Calculated properties

## Cu1 Ga2 Te4 (#121), input cell in Fmm2, No. 42
rMS-RPBEl results
formation enthalpy: -0.22 eV atom⁻¹

## Al4 Pt1 Rh3 (#47)
SevenNet-0 (machine-learned potential) results
remark: doubtful: it relaxed to a cell whose proportions differ from the given one's by over 8%
mean atomic volume: 13.8 Å³/atom

## TlFeSe2 (C2/m), -3% uniaxial strain along [010]
HSE03 results
remark: not the ground state; doubtful
energy relative to the unstrained structure: 5.948 meV/atom
uniaxial normal stress (compression negative): -2.396 GPa

## Au6 In1 Sn1 (#187)
LDA results
D(E) averaged from about 0.2 eV below to about 0.2 eV above E_F: 0.336 states/eV per atom

## Ge4 Mn2 Sc1 (#139)
MACE-MPA-0 (machine-learned potential) results
remark: without LO-TO splitting
highest phonon wavenumber at q = 0 (without LO–TO splitting): 249 cm-1

## Te5 V1 (#63)
M06-SX results
maximum atom-resolved spin moment: 1.917 μB

## A15 V3Ge (#223)
r2SCAN results
density: 7.051 g/cm^3
average distance from each atom to its closest neighbor: 2.438 Å
lattice parameter along the a axis: 4.736 Å
average distance from the Ge site to its 12 nearest neighbors: 2.647 Å
experimental value: a = 4.783 Å (Cr3Si type)

## ScHfPb (P4/nmm)
PBEsol results
D(E) averaged from about 0.2 eV below to about 0.2 eV above E_F: 0.642 states/eV per atom

## Cs2 H2 Te1 (#15)
PET-OMat-S (machine-learned potential) results
mean atomic volume: 36.4 Å³/atom

## Ga4Al3N2As5 (Imm2)
r2SCAN results
mean atomic volume: 18.9 Å³/atom

## Pt2 S1 Se4 Ta1 Te1 (#8)
BLYP results
remark: doubtful: it includes the strain energy of another functional's geometry
formation enthalpy: -0.37 eV atom⁻¹

## Ge1 Si3 Sn4 (#38)
GFN1-xTB (tight binding) results
mean atomic volume: 27.5 Å³/atom